Computed values

We ran r²SCAN+rVV10 on the ligand transfer F* + Ga(NMe2)3 → NMe2* + GaF(NMe2)2, which hands NMe2 to a top La atom (originally bonded to 9 F) on LaF3(0001) slab (surface area of 1.33 nm² per cell) and found that its transition-state Bader charge of the reacting La atom is 2.31 e, its transition-state Bader charge of the reacting F atom is -0.79 e, its transition-state Bader charge of the reacting Ga atom is 1.80 e and its transition-state Bader charge of the reacting N atom is -1.17 e.